| compound | symmetry | system | method | remark | result | observed |
|---|---|---|---|---|---|---|
| In2TaNbO8 | P2 | -1.5% biaxial strain parallel to (010) | PET-OMAD-S (machine-learned potential) | - | V/N 12 Å^3/atom | - |
| Rh2Al3 | P-3m1 | - | hybrid DFT (HSE06) | - | computed energy band gap 0.0 eV | - |
| Ag2CuPS4 | I-4 | - | DFT-LDA | - | V/N 19 Å^3/atom | - |
| LiZr3 | Pmmn | - | DFT (PBEsol) | - | K_0 73 GPa | - |
| Ga2TaSbO8 | Cmmm | - | hybrid DFT (HSE06) | - | computed min. direct gap 3.563 eV | - |
| Hg3STe2 | Cc | - | DFT (PBEsol) | - | E_f -0.2 eV atom⁻¹ | - |
| TaZr2C3 | P4/nmm | - | hybrid DFT (HSE06) | doubtful: it includes the strain energy of another functional's geometry | E_f -0.9 eV atom⁻¹ | - |
| AgPd | P4/nmm | superlattice with a 2 + 2 repeat | DFT (r2SCAN) | - | density ρ 11.13 g/cm^3; mean distance to the closest neighbouring atom 2.797 Å; lattice parameter along the a axis 2.826 Å; c lattice constant 8.009 Å; mean separation ⟨d⟩ between silver and its 12 closest neighbors 2.849 Å; mean separation ⟨d⟩ between palladium and its 12 closest neighbors 2.806 Å | - |
| Sr2CdI6 | P-31m | at 3 GPa | B1WC | - | computed energy band gap 3.1 eV | - |
| Sc2In2YN5 | R-3m | - | PET-OMAD-S (machine-learned potential) | without LO-TO splitting | highest-frequency Γ mode without LO–TO splitting 615 cm⁻¹ | - |
| Zr4Mo4Al3Ga | Amm2 | +1.2% biaxial strain in the (001) plane | DFT (r2SCAN) | - | longest center-to-vertex distance in the Ga coordination polyhedron 2.865 Å; perpendicular strain ε_⊥ along the (001) normal -0.666 % | - |
| CaClI | C2/m | at 1 GPa | rVV10 | - | lowest Γ-point phonon frequency excluding acoustic modes (imaginary reported as negative) 40.67 cm⁻¹ | - |
| wurtzite InP | P63mc | under uniaxial strain of +1.5% in the [1-100] direction, other dimensions fixed | DFT (r2SCAN) | - | total energy per atom referenced to zero strain 2.114 meV atom⁻¹; longitudinal stress in uniaxial tension (+) or compression (−) 1.749 GPa | - |
| Ti6Mn3Al2Tl | Cmmm | - | hybrid DFT (HSE06) | - | DOS near E_F (about ±0.4 eV) 0.319 states/eV per atom | - |
| Sr2CdPSb | Cmc21 | - | TASK | - | harmonic mean of the directional hole effective masses 0.454 m_e | - |
| AuAg4In | P3m1 | - | DFT (PBEsol) | - | direction-averaged Drude plasma frequency 7.321 eV; ab-plane unscreened plasma frequency 7.321 eV; c-axis Drude plasma frequency 7.323 eV; ρ_0λ averaged over transport directions 10.98 10⁻¹⁶ Ω m²; basal-plane ρλ 10.44 10⁻¹⁶ Ω m²; ρλ figure of merit for c-axis transport 12.24 10⁻¹⁶ Ω m² | - |
| IrO2 | P42/mnm | - | r2SCAN+D3(BJ) | - | E_f -0.9 eV atom⁻¹ | formation enthalpy = -242 kJ/mol |
| rock-salt NbC | - | under uniaxial strain of +2.25% in the [111] direction, other dimensions fixed | hybrid DFT (HSE06) | - | lowest Γ-point phonon frequency excluding acoustic modes (imaginary reported as negative) 518.8 cm⁻¹ | - |
| stannite Cu2ZnGeTe4 | - | under uniaxial strain of -1.5% in the [100] direction | hybrid DFT (HSE06) | - | computed min. direct gap 0.556 eV; total energy per atom referenced to zero strain 0.938 meV atom⁻¹; longitudinal stress in uniaxial tension (+) or compression (−) -0.678 GPa | - |
| IrBiS | P213 | - | B1WC | - | computed energy band gap 1.5 eV | - |
| Pb2CdS3 | P-3m1 | - | PET-OMat-S (machine-learned potential) | - | K_0 57 GPa | - |
| GaAl3P3As | Pmm2 | - | LDA+SOC | - | computed energy band gap 1.2 eV | - |
| La2RuPd | P4/mmm | - | DFT-LDA | - | DOS near E_F (about ±0.2 eV) 0.347 states/eV per atom | - |
| Ge5Si3 | R3m | under uniaxial strain of -1.2% in the [11-20] direction | DFT (r2SCAN) | without LO-TO splitting | highest-frequency Γ mode without LO–TO splitting 414 cm⁻¹ | - |
| LuWO4 | P2/c | - | DFT (r2SCAN) | without LO-TO splitting | highest-frequency Γ mode without LO–TO splitting 837 cm⁻¹ | - |
| CoNiHg2 | P4/mmm | - | DFT (PBEsol) | - | DOS near E_F (about ±0.4 eV) 1.049 states/eV per atom; spin polarization near E_F -41.29 %; frequency of the highest optical mode at Γ in the computed cell 204.5 cm⁻¹; largest single-site spin moment (m_max) 1.026 μ_B | - |
| In3AlP3Sb | R3m | - | HISS | - | computed energy band gap 0.6 eV | - |
| CoPdAg2In | P3m1 | +1.6% biaxial strain parallel to (0001) | PBEsol+SOC | - | magnetic moment per atom 0.4 μB per atom | - |
| SrCo2As2 | I4/mmm | - | DFT (r2SCAN) | - | V/N 18 Å^3/atom | - |
| BaZnCu2 | C2/m | - | r2SCAN+SOC | doubtful | DOS near E_F (about ±0.4 eV) 0.505 states/eV per atom | - |
| In3GaAlN5 | R3m | - | PET-MAD-S 1.6 (machine-learned potential) | - | arithmetic mean of the Voigt and Reuss shear moduli 70.61 GPa; Young's modulus (Voigt–Reuss–Hill average) 184.1 GPa; elastic stiffness constant C11 264.0 GPa; elastic stiffness constant C12 102.6 GPa; elastic stiffness constant C13 85.61 GPa; elastic stiffness constant C33 333.0 GPa | - |
| NaLiSc2Te4 | I-4 | in the NaLiGa2Te4 lattice | DFT (r2SCAN) | - | lowest Γ-point phonon frequency excluding acoustic modes (imaginary reported as negative) 33.07 cm⁻¹ | - |